BaCaMg [Imma]
functional: MS-PBEl
remark: doubtful: it includes the strain energy of another functional's geometry
formation energy: -0.01 eV per atom